DFT results

Within the Wannier-Mott model (on r²SCAN's masses and permittivity), SrIn₂P₂ [P6₃/mmc, hexagonal] (remark: by the Wannier-Mott model) is found to have a calculated binding energy of the exciton that the optical gap counts of 0.01 eV.